Simulation summary

Calculations on Ra2PbSbO6 in Fm-3m with r²SCAN yield a DOS at E_F with SOC of 0.11 per eV per atom. With r²SCAN, we obtain for tetragonal Sr2Au3Ga4Al in P-4m2, tetragonal a DOS at E_F with SOC of 0.39 per eV per atom. With r²SCAN, we obtain for orthorhombic Sr3Pt3Sn in Cmcm, orthorhombic a DOS at E_F with SOC of 0.62 per eV per atom. With r²SCAN+rVV10, we obtain for NiPdSb6 in C2/m a DOS at E_F with SOC of 0.59 per eV per atom.